[r²SCAN] barium aluminum niobate in Fm-3m, at 300 K: lattice thermal conductivity = 8.6 W/(m K), isotopically pure lattice thermal conductivity = 8.7 W/(m K), lattice thermal conductivity in 100 nm grains = 5.5 W/(m K), lattice thermal diffusivity = 3.3 mm²/s, isochoric heat capacity = 2.59 MJ/(m³ K), heat capacity weighted anharmonic linewidth percent of frequency = 1.9
[r²SCAN] Sr2Al2GeO7 in P2_1, at 600 K: lattice thermal conductivity = 2.0 W/(m K), isotopically pure lattice thermal conductivity = 2.0 W/(m K), lattice thermal conductivity in 100 nm grains = 1.6 W/(m K), lattice thermal diffusivity = 0.74 mm²/s, isochoric heat capacity = 2.69 MJ/(m³ K), heat capacity weighted anharmonic linewidth percent of frequency = 4.3
[r²SCAN] ZnV2O6 in P-1, at 300 K: lattice thermal conductivity (a) = 3.2 W/(m K), lattice thermal conductivity (b) = 3.2 W/(m K), lattice thermal conductivity (c) = 3.5 W/(m K)
[r2SCAN+rVV10] rock-salt PbTe in Fm-3m, at 300 K: lattice thermal conductivity = 1.8 W/(m K), isotopically pure lattice thermal conductivity = 1.8 W/(m K), lattice thermal conductivity in 100 nm grains = 1.6 W/(m K), lattice thermal diffusivity = 1.5 mm²/s, isochoric heat capacity = 1.20 MJ/(m³ K), heat capacity weighted anharmonic linewidth percent of frequency = 4.9; vs observed: thermal conductivity 2.4 W/(m K) (300 K, bulk, approximate)
[r²SCAN] MgPd2PtO6 in Cmmm, at 600 K: lattice thermal conductivity (a) = 12 W/(m K), lattice thermal conductivity (b) = 9.2 W/(m K), lattice thermal conductivity (c) = 12 W/(m K)
[r²SCAN] Ca3BCNCl2 in Pnma, at 300 K: lattice thermal conductivity (a) = 1.7 W/(m K), lattice thermal conductivity (b) = 5.7 W/(m K), lattice thermal conductivity (c) = 2.3 W/(m K)
[r2SCAN+rVV10] spinel Y2MgSe4, at 600 K: lattice thermal conductivity = 2.8 W/(m K), isotopically pure lattice thermal conductivity = 2.8 W/(m K), lattice thermal conductivity in 100 nm grains = 1.8 W/(m K), lattice thermal diffusivity = 1.9 mm²/s, isochoric heat capacity = 1.47 MJ/(m³ K), heat capacity weighted anharmonic linewidth percent of frequency = 2.8
[r2SCAN+rVV10] Ba2CdS3 in Pnma, at 300 K: lattice thermal conductivity (a) = 1.8 W/(m K), lattice thermal conductivity (b) = 2.7 W/(m K), lattice thermal conductivity (c) = 1.5 W/(m K)